Compound; Symmetry; System; measured; Method; Remark; Result
hexagonal BaAgSb; P6_3/mmc, #194; V_Ba, growth conditions most conducive to defect formation; -; r2SCAN+rVV10 with HSE06 band edges; -; "formation energy with Fermi level at valence band top (charge 0) 1.26 eV; formation energy with Fermi level at valence band top (charge -1) 1.26 eV; formation energy with Fermi level at valence band top (charge -2) 1.29 eV"
rhombohedral MgWO3(TeO3); R3, #146; -; -; r2SCAN+rVV10; -; "layer step in vacuum level 3.94 eV; layer thickness between outermost nuclei 2.95 Å; layer strain when freed 1.2 %; layer spacing in the crystal 5.38 Å; shortest contact between layers 2.81 Å"
triclinic Rb4Fe2S5(001) surface; P-1, #2; terminated by S over Rb, from the bulk band edges; -; HSE06; -; electron affinity 1.9 eV
olivine-type Mg2SiS4; Pnma; N on S's site, site 4c at 0.07 0.25 0.74; -; r2SCAN with HSE06 band edges; further charges may be stable; "transition level above valence band (0/-1) 0.94 eV; transition level below conduction band (0/-1) 3.08 eV"
Ni0.375Cu0.625WO4; P2/c, #13; disordered solid solution; -; HSE06; -; calculated band gap 3.3 eV
Zn0.375Mg0.625TiO3; R-3, #148; disordered solid solution; -; r2SCAN; -; formation energy -3.0 eV per atom
zircon ErVO4(110) surface; -; terminated by 2 O over ErV, from the bulk band edges; -; HSE06; 4f levels left out; ionization potential 9.0 eV
monoclinic VO2(010) surface; P2_1/c, #14; terminated by O over V; VO2 (P21/c): work function 4.81 eV; r2SCAN; -; work function 6.2 eV
β-BaHf(PO4)2; -; N_O, atomic position 6i: 0.18, 0.82, 0.33; -; HSE06; The perfect crystal gains by a distortion that a defect or a carrier set off in another calculation, so it is probably unstable at 0 K, and these numbers are for the undistorted form; "transition level above valence band (+1/0) 1.38 eV; transition level below conduction band (+1/0) 4.88 eV; transition level above valence band (0/-1) 2.44 eV; transition level below conduction band (0/-1) 3.82 eV"
α-AlAsO4; -; Mg_Al; -; r2SCAN with HSE06 band edges; further charges may be stable; "transition level above valence band (0/-1) 2.31 eV; transition level below conduction band (0/-1) 3.97 eV"
tetragonal Pr2O2Te(001) surface; I4/mmm, #139; terminated by half a layer of Te over Pr, from the bulk band edges; -; HSE06; 4f levels left out; electron affinity 4.0 eV
orthorhombic HfO2; Pca2_1, #29; (Si_Hf + C_O) complex; -; HSE06; some electrons of C_O–Si_Hf(-4) may be the host's own; net spin moment (charge -4) 0 μB